First-principles data

compound, symmetry, functional, principal EFG component Vzz at the Cu site [×10²¹ V/m²], asymmetry parameter of the electric field gradient at Cu, abs(CQ) for Cu [MHz], highest Cu NQR frequency [MHz]
Ca3CuGa2, Pnma, r2SCAN, 6.19, 0.64, 33.0, 17.6